First-principles data

## MnAl (Pm-3m), +1.5% uniaxial strain along [111], other dimensions held
WC results
magnetic moment: 0.94 μB per atom

## Rh4PdNi (Amm2)
DFT (PBEsol) results
magnetic moment: 0.10 μB per atom